| crystal | symmetry | system | functional | lattice mismatch strain with the MgO(001) substrate at the best simple match [%] | ε_misfit on MgO(001) (best match with symmetry retained) [%] | epitaxial strain on MgO(001) (best simple symmetry-preserving lattice match) [%] | minimal coincident interface area (MCIA) with MgO(001) at 2% tolerance [Å²] |
|---|---|---|---|---|---|---|---|
| UTc₃C | No. 221 | substrate: MgO(001) | DFT (r2SCAN) | 1.3 | 1.3 | 1.3 | 18 |